Simulation summary

compound  symmetry  system  lab value  theory  remark  result
HfPd$_{3}$Te$_{10}$V  P1, No. 1  neutral point defect $\mathrm{Vac_{Te}}$ (site 5 of 10), 30 atoms per supercell  -  DFT (PBEsol)  -  mean outward shift of the defect site's first shell of neighbours 0.097 Å; largest shift of a host atom 0.200 Å
AlInPSb  Cm, No. 8  neutral point defect $\mathrm{V_{P}}$ (site 2 of 4), 32 atoms per supercell  -  DFT (LDA)  doubtful  net spin moment of the cell 0.334 μB; largest spin moment on one atom 0.030 μB
(110) MgSnSr$_{2}$ surface  Fm-3m, No. 225  17.0 Å thick film  -  DFT (PBEsol)  -  work function 2.93 eV
(010) BTe$_{4}$Zr$_{4}$ surface  C2/m, No. 12  3.7 Å thick film  -  HSEsol  doubtful: it includes the strain energy of another functional's geometry  surface energy 1.05 J/m2
LiAlO2  I41/amd  Hg substituting for Al, 1 in 10  -  BEEF-vdW  -  substitution energy 10.16 eV
(110) Au$_{2}$La$_{8}$Pt surface  C2/m, No. 12  15.0 Å thick film  -  BLYP  -  density of states within about 0.2 eV of the Fermi level 1.296 states/eV per atom
BaIrO3  P63mc  -  BaIrO3 (9R, C2/m): optical gap 0.15 eV (single crystal, approximate, gap opening below the 180 K magnetic transition)  HISS  doubtful  calculated smallest direct gap 0.837 eV
NbTa$_{4}$W  P4/mmm, No. 123  -  -  TM  -  density of states within about 0.2 eV of the Fermi level 1.130 states/eV per atom
(100) Cs$_{3}$FH$_{2}$ surface  I4/mmm, No. 139  4.3 Å thick film  -  hybrid DFT (HSE06)  -  surface energy 0.17 J/m2
CoCuNi  P4mm, No. 99  -  -  DFT (r2SCAN)  without LO-TO splitting  top optical phonon 286 cm-1
Co$_{2}$Si$_{2}$Zr  I4/mmm, No. 139  point defect $\mathrm{Au_{Co}}$, substituted fraction x = 1/10  -  DFT (r2SCAN)  -  lattice constant a 3.736 Å; lattice constant c 9.757 Å; mean distance from the doped site to its 4 nearest neighbours 2.402 Å; change in volume per atom 2.545 %
Ti2Al  P63/mmc  (10-10) surface, 3.9 Å film  -  DFT (LDA)  doubtful: it includes the strain energy of another functional's geometry  surface energy 2.49 J/m2
EuFe$_{2}$P$_{2}$  I4/mmm, No. 139  -  -  hybrid DFT (HSE06)  -  density of states within about 0.2 eV of the Fermi level 0.339 states/eV per atom; spin polarisation near the Fermi level 23.07 %; largest spin moment on one atom 6.888 μB
Al$_{5}$As$_{4}$In$_{3}$Sb$_{4}$  Cm, No. 8  -  -  HISS+SOC  -  volume 28.3 Å³/atom
wurtz-stannite Cu$_{2}$HgSe$_{4}$Si  -  point defect $\mathrm{Fe_{Cu}}$, substituted fraction x = 1/8  -  vdW-DF2  -  net spin moment of the cell 3.074 μB; largest spin moment on one atom 2.666 μB
Ba2Bi2O2Te3  C2/m  (010) surface, 8.7 Å film  -  DFT (r2SCAN)  -  electron affinity 3.05 eV